Computed values

CdGaSbSe (R3m, No. 160) by revM11 => computed band gap E_g 5.0 eV
rubidium sodium rhodium fluoride (Rb2NaRhF6) (Fm-3m, No. 225) by TASK => computed band gap E_g 2.8 eV